{"compound": "β-Si3N4(0001) with 6.0 NH2 and 6.0 NH per nm², after replacing 4.0 NH2 per nm² by Cl", "system": "reaction NH2(surface) + 1/2 Cl2(g) → Cl(surface) + 1/2 N2(g) + H2(g), 1.50 nm² cell", "method": "r2SCAN+rVV10", "remark": "not checked against measurements", "mean reaction energy (from zero up to this coverage) [eV]": -0.38}
{"compound": "Si substituting for Co at the coincidence interface of B20 CoSi(001) with O-terminated α-quartz SiO2(0001)", "system": "one antisite atom per 1.54 nm², matched at 8:7 surface cells, rotated by 0°, SiO2 strained by 2.9% and 1.8%", "method": "r²SCAN", "remark": "this method missed its lab check; an idealized interface, with no sites tried inside the SiO2; the partner has distorted; the host has moments that may be an artifact; the interface was relaxed in a higher electronic state; the conductor would break within itself first; the fracture surfaces are metastable; the bare oxygen-rich face may have a lower form", "Rice-Wang change in the work of separation per antisite atom (negative if embrittling) (antisite atom on the CoSi fracture surface) [eV]": -0.29, "change in the work of separation per area (antisite atom on the CoSi fracture surface) [J/m²]": -0.03}
{"compound": "an isolated pair of neutral La and Os atoms", "system": "lowest electronic state found, relative to the separate atoms", "method": "scalar-relativistic Hartree-Fock", "remark": "not checked against measurements; lacks spin-orbit coupling, which matters here", "interaction energy (1.1 Å apart) [eV]": 203.8, "interaction energy (1.2 Å apart) [eV]": 126.5, "interaction energy (1.3 Å apart) [eV]": 78.30, "interaction energy (1.4 Å apart) [eV]": 48.04, "interaction energy (1.5 Å apart) [eV]": 28.94, "interaction energy (1.6 Å apart) [eV]": 16.96}
{"compound": "bulk NiCl2", "space_group": "R-3m", "system": "etch reaction NiCl2(s) + 2 H2(g) → NiH2(g) + 2 HCl(g)", "method": "ωB97M-V//r2SCAN+rVV10", "remark": "only r2SCAN+rVV10 has a lab check's verdict; another spin state is close in energy", "overall reaction energy per atom removed [eV]": 5.45}